DFT results

rhombohedral Al2BiGa5O12 [R3, rhombohedral]
functional: PBEsol
remark: doubtful: the cell and its end members may not have kept one structure
alloy formation enthalpy from the R3 parent compounds Bi3AlO6 and Ga3AlO6: 60.92 meV per atom

rhombohedral ordered Ga0.5Al0.5BiO3 [R3, rhombohedral]
functional: PBEsol
remark: doubtful: the cell and its end members may not have kept one structure
alloy formation enthalpy from the R3 parent compounds Bi3AlO6 and Ga3AlO6: -65.73 meV per atom